Computed values

* ZnO, substitutional P on the O site (PO), N↑ − N↓ equivalent to 1 μB at q = 0 and 0 μB at q = -1: DD-r²SCAN ΔQ (0/-1) 2.54 amu^½ Å, maximum displacement of any atom between the q = 0 and q = -1 geometries 0.13 angstrom
* extra Fe atom in amorphous fluorosilicate glass (SiOF) with 7% F, defect charge +2, E_F at mid-gap, mean over cells (lowest-energy site in each): DD-PBE0 on r²SCAN geometries (remark: not checked against measurements; the glass is a bond-switching model) solution energy relative to a free Fe atom -2.01 eV
* polar o-ZrO₂ co-doped with cation-site V (6.25%) and anion-site N (3.12%), no applied stress, Zr₃₀V₂O₆₂N₂ quasirandom supercell (one configuration), homogeneous reversal via polar-spacer layer interchange: r²SCAN+rVV10 average anion displacement relative to the cations 0.489 angstrom, Z* of an anion averaged over its travel -1.96 e
* clean Mo(110), band of the rock of CH3 bonded to C (mixed with the twist of CH2 bonded to C and S; the higher in wavenumber of 2 such; one mode per cell) at the reacting site after the step EtSH → SEt* + H* (EtSH dissociates at a bond to H), A_cell = 1.1 nm²: rev-vdW-DF2 (remark: not checked against measurements; the product may have lower forms) integrated IR absorption intensity per cell, polarised along the surface normal 0.2 km/mol
* HfSiO₄ (I4₁/amd), pair made of substitutional F on the O site and substitutional Ti on the Hf site (FO–TiHf), charge 0, spin 1/2, about Cs symmetry, nucleus: F with 1 Si at 1.65 Å and 1 Hf at 2.23 Å, part of the defect, 2.77 Å from the atom with the most spin: DFT-HSE06 (remark: in a test radical the isotropic part was over 25% off the all-electron value) ¹⁹F isotropic hyperfine interaction A_iso 95.6 MHz, ¹⁹F dipolar hyperfine coupling T (A∥ = A_iso + 2T) 14.5 MHz
* Ni₂Al₃ (P3̄m1), Si diffusing by the vacancy mechanism, on the Ni sublattice, in a pair with one Ni vacancy: optB86b-vdW on r²SCAN geometries (remark: the same calculation in r2SCAN missed its lab check; the whole cell distorts, so it may depend on the cell's size; an upper bound) Q at fixed vacancy concentration 2.46 eV
* a-InGaZnO₄ at a low density of 5.53 g/cm³, O atom (neighbours Zn at 1.94 Å (which has 4 O), Zn at 2.13 Å (4 O), In at 2.14 Å (6 O), In at 2.22 Å (3 O); 2.91 Å from the defect) at an O vacancy with one H 2.6 Å away (charge -1; as H on metal; the missing O was bonded to 2 In and 1 Zn; the metals nearest to the vacant site are In at 1.5 Å, In at 1.9 Å, Zn at 3.3 Å, Zn at 3.4 Å and Zn at 3.5 Å): DFT-r2SCAN (remark: not checked against measurements; a learned potential made the glass; the structure isn't a minimum in HSE06; metals trap two of the electrons, and in HSE06 such forms are almost never as stable as charge +1; without the cell's charged background, about 0.2 eV higher per unit of positive charge; with the core hole its sign may differ) O 1s XPS binding energy shift (initial-state approximation) referenced to the mean of all O sites in the defect-free film 0.36 eV, ΔE_B(O 1s, initial state) with respect to the same site in the defect-free cell 0.78 eV
* clean Ag(111), ordered monolayer of the carboxylic acid C13H23F3O2 (R-COOH → RCOO* + ½ H2, R = 12,12,12-trifluorododecyl), molecular coverage 4.63 nm⁻², 1 per periodic cell: rev-vdW-DF2 (remark: this kind of calculation missed its lab check) monolayer thickness d between the uppermost atoms of the uncoated substrate and of the molecules, neglecting H 16.1 angstrom
* a-In–Ga–Zn–O with cation ratio In:Ga:Zn = 4:1:1, O atom (bonded to 3 In; 3.71 Å from the defect) at an O vacancy with one H 4.2 Å away (charge -1; as H on metal; the missing O was bonded to 1 In and 2 Ga; the metals nearest to the vacant site are Zn at 1.7 Å, In at 1.8 Å, In at 2.3 Å, In at 2.4 Å and Ga at 3.5 Å): LAK on r²SCAN geometries (remark: such values missed their lab check; a learned potential made the glass; metals trap two of the electrons, and in HSE06 such forms are almost never as stable as charge +1) ¹⁷O C_Q 4.99 MHz
* a-InZnO (In:Zn = 1:3), Zn atom (bonded to 4 O; 3.47 Å from the defect) at an O vacancy (charge 0; the missing O was bonded to 2 In and 1 Zn; nearest metals Zn at 1.2 Å, In at 1.9 Å, In at 2.1 Å, Zn at 3.2 Å and Zn at 3.4 Å): DFT-r2SCAN (remark: such values missed their lab check; a learned potential made the glass) electric quadrupole interaction constant C_Q(⁶⁷Zn) 15.6 MHz, η_Q 0.53
* gaseous V(NtBu)F2, name: (tert-butylimido)difluorovanadium: ωB97M-V//ωB97X-D3(BJ) (remark: not checked against measurements) adiabatic electron affinity 1.84 eV
* antipolar orthorhombic (Pbca) Hf0.25Zr0.75O2 with Ge on 3.12% of the cation sites, stress-free, one quasi-random Zr24Hf7GeO64 cell: r²SCAN+rVV10 mean q_B(Ge) 2.48 e, mean q_B(Zr) 2.69 e, mean q_B(Hf) 2.73 e, mean q_B(O) -1.35 e
* amorphous In2O3, O atom (bonded to 4 In; 2.90 Å from the defect) at an O vacancy (charge +2; the missing O was bonded to 3 In; nearest metals In at 2.3 Å, In at 2.3 Å, In at 2.6 Å, In at 3.0 Å and In at 3.5 Å): HSE06 on r²SCAN geometries (remark: such values missed their lab check; a learned potential made the glass; includes a lasting rearrangement of the glass) ¹⁷O C_Q -2.93 MHz
* ZrO₂(1̄11) (monoclinic, clean surface), ordered monolayer of the alcohol C8H18O (R-OH → RO* + H*, R = octyl, H* on a surface anion), molecular coverage 4.51 nm⁻², 2 per periodic cell: optB88-vdW on rev-vdW-DF2 geometries (remark: this kind of calculation missed its lab check; such changes were mostly too negative; protons moved, so the layer isn't quite the equation's product) work function change upon coating (vacuum level shift, no band bending) -1.52 eV
* 4H-SiC (P63mc), Mg on Si's site next to Si on C's site, 4H polytype, charge -1, C3v symmetry: PBEsol at r²SCAN's lattice mean Mg–C distance (defect Mg to 3 C neighbours) 2.036 angstrom
* α-cristobalite SiO2(101) with 4.9 NH2 per nm², etch step (*O)SiF3 + HF(g) + HF(g) → *OH + HF(g) + SiF4(g) (HF breaking the last Si-O back bond, with a second HF as the proton's relay; once the site has reacted with 2 HF), 1.63 nm² cell: RPBE//r²SCAN+rVV10 (remark: r2SCAN+rVV10 missed its lab check on barriers; a higher saddle may lie on the way; a lower path may exist; the surface is metastable, as it has a lower form) transition-state energy relative to the separated reactants 1.28 eV, reverse activation energy relative to the adsorbed products 1.83 eV